Simulation summary

crystal & symmetry & case & method & remark & result \\
\hline
Ca4YSe5 & I4/mmm & - & r2SCAN meta-GGA & - & volume 25.5 Å³ per atom \\
Fr2BiF6 & P-3m1 & (10-11) surface, 7.6 Å film & PET-MAD-S 1.6 (machine-learned potential) & - & surface energy 0.45 J/m² \\
In3AlPSb3 & Pmm2 & Sb_In⁰ (site 3 of 3), supercell size: 32 atoms, reference: pure elements & rMS-RPBEl & doubtful: it includes the strain energy of another functional's geometry & formation energy 1.60 eV \\
(10-10) Cu5Si surface & P-62m & thickness t = 15.2 Å & DFT (PBEsol) & - & surface energy 1.76 J/m² \\